Simulation summary

Q: What does PBEsol give for a neutral vacancy on the Cu sublattice (next to 3 Cu, 8 Ni and 1 Ta) in TaNi₆Cu₅ [P2/m] (24-atom cell, from the pure elements)?
A: The formation energy E_f is 1.8 eV.

Task: estimate the HSE06 result for a neutral vacancy on the K sublattice (6-fold site) in K₃Pt₂O₄ [Cmcm] (36-atom cell, from the pure elements) (remark: doubtful: it includes the strain energy of another functional's geometry).
Answer: formation energy E_f 2.7 eV